When PbHgSr (P63mc) (r2SCAN-relaxed structure) is calculated with r2SCAN + Boltzmann transport with a constant mean free path (remark: not checked against measurements), the transverse orbital magnetoresistance Δρ/ρ (averaged over three axes, with field times mean free path at 100 T nm) is 6.4 %, the transverse orbital magnetoresistance Δρ/ρ (averaged over three axes, with field times mean free path at 1000 T nm) is 170 %, the longitudinal orbital magnetoresistance Δρ/ρ (averaged over three axes, with field times mean free path at 100 T nm) is 1.9 % and the longitudinal orbital magnetoresistance Δρ/ρ (averaged over three axes, with field times mean free path at 1000 T nm) is 22 %.
When the reaction cyclo[C(CHC)CHCCHCHCH]* → cyclo[C(CHC)CCCHCHCH]* + H* on Ru(10-11) is calculated with r2SCAN+rVV10//rev-vdW-DF2 (remark: the same calculation in rev-vdW-DF2 missed its lab check), the activation barrier from the adsorbed reactant is 0.63 eV.
We ran HSE06 ΔSCF on r2SCAN+rVV10 geometries on a C atom (bonded to 3 H and N; one of 2 alike) of intact adsorbed HNMe2 on am-Al2O3 with a surface OH concentration of 7.2 per nm² (coverage = 0.90/nm2) (remark: not checked against measurements; one small patch, and a learned potential made the glass; the surface is metastable, as it has a lower form) and found that its core-level C 1s binding-energy shift (relative to C bonded to 3 H and N in gaseous HNMe2) is 0.08 eV.
We ran PBE0-D3(BJ)/SMD//B3LYP-D4 on the aqueous cleavage of the Si-N bond of SiCl(OH)2-NHSiH3 (a cluster model of nitride with leftover Cl) by water (helped by H3PO4) (3 further explicit waters, etchant at 1 mol/L, associative path) (remark: this method missed its lab check) and found that its Gibbs energy of the product complex relative to the separated reactants (25 °C) is -31.7 kJ/mol.
When a Si atom (in C3H9Si; bonded to 3 C, and to O of the surface) of the adsorbed product of the step O-H* + SiMe3(NMe2) → O-SiMe3* + HNMe2 on hydroxylated β-Ga2O3(010) (5.8 terminal OH/nm², 5.8 bridging OH/nm²) (coverage = 0.73/nm2) is calculated with PBEsol ΔSCF on r2SCAN+rVV10 geometries (remark: its lab check passed, but had no case like this; the product may have lower forms), the core-level Si 2p3/2 binding energy (from the vacuum level of the adsorbate-free surface, calibrated to one measured line) is 105.37 eV.
We ran B2GP-PLYP-D3(BJ)//ωB97X-D3(BJ) on the unimolecular decomposition of CH2ClBr(g) to CH2Br(g) and Cl(g) (remark: not checked against measurements) and found that its bond dissociation energy at 0 K is 3.29 eV.
When the reaction O-H* + MoCl5 → O-MoCl4* + HCl at a full inhibitor layer of ethanol (bound by EtOH + OH* → C2H5O* + H2O; 3.4 per nm²) on amorphous MoO3 with 4.1 OH per nm² (a model of molybdenum's native oxide) (1.46 nm² cell) is calculated with r2SCAN+rVV10 (remark: not checked against measurements; one patch of a glass that a learned potential made), the reaction energy (from the separated reactants to the separated products) is -0.12 eV.
When an O atom (bonded to C, and to 2 Mo of the surface) of intact adsorbed RuCpEt(CO)2 on bare Mo(110) slab (coverage = 0.89/nm2) is calculated with PBEsol ΔSCF on r2SCAN+rVV10 geometries (remark: its lab check passed, but had no case like this), the core-level O 1s binding energy (from the Fermi level, calibrated to one measured line) is 531.60 eV.
We ran B2GP-PLYP-D3(BJ)//ωB97X-D3(BJ) on the unimolecular decomposition of C2F3Cl(g) to CF2CCl(g) and F(g) (parent molecule: chlorotrifluoroethylene) (remark: not checked against measurements) and found that its bond dissociation energy at 0 K is 4.98 eV.
We ran PBEsol on substitutional Sn on Ni sites at the (110) twin boundary of MnP-type NiSi (solute concentration at the boundary of 1 atom/0.68 nm²) (remark: not checked against measurements) and found that its segregation energy from a substitutional site in bulk NiSi (negative if bound) (most stable site) is -0.77 eV.
When the 11 non-hydroxyl O atoms (those within 4 Å of the defect) at interstitial H (charge +1; as a hydroxyl; nearest metals Zn at 2.6 Å, In at 2.7 Å, In at 2.8 Å, Ga at 3.2 Å and Ga at 3.2 Å) in amorphous InGaZnO4 of low density (5.53 g/cm³) is calculated with r²SCAN (remark: not checked against measurements; a learned potential made the glass; includes a lasting rearrangement of the glass; without the cell's charged background, about 0.2 eV higher per unit of positive charge), the mean initial-state O 1s binding-energy shift (relative to the same atoms without the defect) is 0.14 eV.
We ran ωB97M-V//ωB97X-D3(BJ) on the gas-phase dissociation Mo(MeCp)2⁺ → Mo(MeCp)⁺ + MeCp (remark: not checked against measurements) and found that its dissociation energy at 0 K is 5.33 eV.
When gaseous MoO(NMe2)⁻ (triplet, anion of: (dimethylamido)oxomolybdenum) is calculated with r2SCAN-D4//ωB97X-D3(BJ), the electronic energy of the quintet relative to the triplet is 0.03 eV.
When the etch step (*Ge)2SiCl2 + Cl2(g) → (*Ge)SiCl3 + *GeCl (Cl2 breaking the Si-Ge back bond; once the site has reacted with 1 Cl2; Ge in place of two of the site's Si neighbours) on mono-Cl-terminated Si(100)-(2×1) (one Cl bonded to each dimer atom) (1.18 nm² surface cell) is calculated with transition-state theory on ωB97M-V//r2SCAN+rVV10 with a CCSD(T) cluster correction (remark: r2SCAN+rVV10 missed its lab check on barriers; a lower path may exist; includes the strain of a crowded layer), the log10 of the rate of crossing the barrier in s⁻¹ (from the gas at 1 Torr, per free site, 25 °C) is -5.9, the log10 of the rate of crossing the barrier in s⁻¹ (from the gas at 1 Torr, per free site, 250 °C) is -2.4, the log10 of the rate of crossing the barrier in s⁻¹ (from the gas at 1 Torr, per free site, 600 °C) is -0.3, the log10 of the rate constant of crossing the barrier in s⁻¹ (from the adsorbed state, 25 °C) is 0.8 and the log10 of the rate constant of crossing the barrier in s⁻¹ (from the adsorbed state, 250 °C) is 5.3.
We ran r2SCAN-D4/SMD//B3LYP-D4 on H3PO4-promoted aqueous Si–Cl hydrolysis in Si(SiH3)3–Cl (a model cluster for Si after halogen etching) (1 M etchant, 3 more waters treated explicitly, associative channel) (remark: this method missed its lab check; the change with temperature is unreliable) and found that its log10 of the Eyring rate per bond in s⁻¹ (80 °C, 1 mol/L of etchant) is 4.7 and its log10 of the Eyring rate per bond in s⁻¹ (160 °C, 1 mol/L of etchant) is 4.5.
We ran harmonic transition-state theory on rev-vdW-DF2 on the formation of MoONCl2* and HCl* from MoONCl3* and H* on the (001) facet of β-Mo2N terminated by both molybdenum and nitrogen (remark: this method missed its lab check on barriers; the saddle is mainly another motion than the bond's breaking) and found that its log10 of the forward rate constant in s⁻¹ (200 °C, per site at unit coverages) is -9.9, its log10 of the forward rate constant in s⁻¹ (300 °C, per site at unit coverages) is -5.6, its log10 of the forward rate constant in s⁻¹ (400 °C, per site at unit coverages) is -2.6 and its log10 of the backward rate constant in s⁻¹ (300 °C, per site at unit coverages) is -1.3.